| Formula | Space group | Case | Functional | Remark | Result |
|---|---|---|---|---|---|
| MgZnC | P4/mmm | SL with (m, n) = (4, 4) | HSE | - | heat of formation 0.4 eV/atom |
| BaSrCuO3 | Pmmn | SL with (m, n) = (2, 2) | HSE | - | calculated VBM–CBM gap 0.0 eV |
| ordered Mg0.75Zn0.25Se | P-43m | - | G0W0+BSE | - | median optical excitation energy 5.741 eV |
| AgCu3Au3In | P-6m2 | SL with (m, n) = (1, 1) | LDA | doubtful: the k-mesh, or the interpolation on it, may be too coarse | density of states within about 0.4 eV of the Fermi energy 0.269 states/eV per atom |